DFT results

Y3Ru2Ga4 (space group No. 12)
functional: r2SCAN meta-GGA
width of the hyperbolic region: 0.00 eV
average interband ε₂ between 800 and 2500 nm: 40